Computed values

With HSE06+D3(BJ), we obtain for an S vacancy near the interface of amorphous HfO2 on single-layer MoS2 (1.5 Å into the monolayer MoS2 from interface 1, at a site bonded to 3 Mo) (remark: one site in one model; a broken-symmetry spin state; this method missed its lab check) an isotropic Mo-95 hyperfine coupling of the atom with the most spin (charge state -1) of 38.5 MHz.
With r2SCAN, we obtain for an In atom (bonded to 5 O at 2.12 to 2.20 Å) in a-In-Ga-O (cation ratio In:Ga = 3:1) (defect-free, quenched sample 5) (remark: such values missed their lab check, which had only other elements; a learned potential made the glass) a quadrupole coupling C_Q of ¹¹⁵In of 251 MHz and a field-gradient asymmetry η of 0.51.
Calculations on the gas-phase protolysis Si(CH3)(N(CH3)2)(OCH3)2 + CH3OH → Si(N(CH3)2)(OCH3)3 + CH4 with transition-state theory with Eckart tunneling on r2SCAN-D4//ωB97X-D3(BJ) (remark: the same calculation in ωB97M-V missed its lab check on rates) yield a log10 of the rate constant in cm³ molecule⁻¹ s⁻¹ (100 °C, high-pressure limit) of -36.8, a log10 of the rate constant in cm³ molecule⁻¹ s⁻¹ (200 °C, high-pressure limit) of -32.5, a log10 of the rate constant in cm³ molecule⁻¹ s⁻¹ (300 °C, high-pressure limit) of -29.5 and a log10 of the rate constant in cm³ molecule⁻¹ s⁻¹ (400 °C, high-pressure limit) of -27.5.
Calculations on Ru on In's site in bixbyite In2O3 (Ia-3) (on the In site with 6 O neighbours at a mean 2.18 Å, net spin 3 μB at charge +2 and 2 μB at charge +1) with r2SCAN yield a mass-weighted displacement ΔQ between the charge states (+2/+1) of 1.35 amu^½ Å and a largest displacement of an atom between the charge states (+2/+1) of 0.09 Å.
With DD-PBE0 on HSE06 geometries, we obtain for a substitutional tungsten impurity at the hafnium site in ordered Hf0.5Zr0.5O2 (Pc) (polar orthorhombic phase, Hf and Zr in alternate (001) planes, charge +1, spin 1/2, about C1 symmetry, nucleus: Zr with 7 O at 2.03 to 2.28 Å, 3.49 Å from the atom with the most spin) a net spin on the atom (in its Voronoi cell) of 0.003 electrons.
With r2SCAN, we obtain for a Zn atom (bonded to 5 O; 3.54 Å from the defect) at interstitial H (charge -1; as a hydroxyl; nearest metals Zn at 2.3 Å, Zn at 2.5 Å, Zn at 2.5 Å, Zn at 2.5 Å and In at 2.8 Å) in a-In-Zn-O (cation ratio In:Zn = 1:5) (remark: not checked against measurements; a learned potential made the glass; it may ionize in a larger cell; metals trap two of the electrons, and in HSE06 such forms are almost never as stable as charge +1; includes a lasting rearrangement of the glass; without the cell's charged background, about 0.2 eV higher per unit of positive charge; with the core hole its sign may differ) an initial-state Zn 1s binding-energy shift (relative to its element's mean in the defect-free film) of -0.37 eV and an initial-state Zn 1s binding-energy shift (relative to the same atom without the defect) of -0.30 eV.
With LDA, we obtain for wurtzite Al0.67Sc0.33N alloyed with Mg and Si at 2.08% and 2.08% of the cation sites, respectively (stress-free, one quasi-random Al30Sc16SiMgN48 cell, single domain) (remark: not checked against measurements) an elastic constant C11 of 308 GPa, an elastic constant C12 of 157 GPa, an elastic constant C13 of 140 GPa, an elastic constant C33 of 186 GPa and an elastic constant C44 of 100 GPa.
Calculations on a Ga atom (bonded to 5 O; 3.40 Å from the defect) at an O vacancy (charge 0; the missing O was bonded to 2 In and 1 Ga; nearest metals Ga at 1.6 Å, In at 1.7 Å, In at 2.7 Å, In at 2.9 Å and Ga at 3.4 Å) in a-In-Ga-O (cation ratio In:Ga = 1:2) with LAK on r2SCAN geometries (remark: such values missed their lab check; a learned potential made the glass) yield a quadrupole coupling C_Q of ⁷¹Ga of 16.7 MHz.